First-principles data

crystal  system  theory  remark  average length of the bonds undergoing the stretching vibration [Å]
SiO₂(101) (α-cristobalite, 4.9 single silanols/nm²)  band of the Hf-C stretch of CH3 bonded to Hf (mixed with the Hf-O stretch of O bonded to C and Hf; one mode per cell) at the reacting site after the step O-H* + Hf(MeCp)2Me(OMe) → O-Hf(MeCp)Me(OMe)* + MeCpH, cell area 1.6 nm²  rev-vdW-DF2  the product may have lower forms  2.222